Computed values

We ran r2SCAN ΔSCF on r2SCAN+rVV10 geometries on a surface Ti atom (bonded to 5 O, and to O of the adsorbate; 1.6 Å below the adsorbate-free surface's top heavy atom) beside intact adsorbed acetylacetone (enol) on hydroxylated anatase TiO2(001), with 4.7 terminal OH per nm² (coverage 0.78 per nm²) (remark: the real surface's full reconstruction is left out; less sure for a transition metal in a compound) and found that its initial-state part of the Ti 2p3/2 shift (relative to the substrate's own line) is -0.09 eV. When a Ti atom (in Cl3Ti; bonded to 3 Cl, and to 3 O of the surface) of reacted TiCl4 (split into Cl3Ti (on In and O) and Cl (on In)) on In2O3(111) (bixbyite, clean surface) (areal coverage of 0.56 per square nanometer) is calculated with r2SCAN ΔSCF on r2SCAN+rVV10 geometries (remark: not checked against measurements; other products may be lower; less sure for a transition metal in a compound), the initial-state part of the Ti 2p3/2 shift (relative to Ti bonded to 4 Cl in gaseous TiCl4) is -0.39 eV. We ran r2SCAN ΔSCF on r2SCAN+rVV10 geometries on a Ti atom (bonded to 4 Cl, and to 2 O of the surface) of intact adsorbed TiCl4 on bare a-Al2O3 (areal coverage of 0.90 per square nanometer) (remark: not checked against measurements; one small patch, and a learned potential made the glass; at best metastable, as a reacted form is lower; less sure for a transition metal in a compound) and found that its initial-state part of the Ti 2p3/2 shift (relative to Ti bonded to 4 Cl in gaseous TiCl4) is 0.54 eV. When a Ti atom (bonded to 4 Cl, and to O of the surface) of intact adsorbed TiCl4 on bare monoclinic ZrO2(-111) (coverage 0.75 per nm²) is calculated with r2SCAN ΔSCF on r2SCAN+rVV10 geometries (remark: not checked against measurements; less sure for a transition metal in a compound), the initial-state part of the Ti 2p3/2 shift (relative to Ti bonded to 4 Cl in gaseous TiCl4) is -0.26 eV.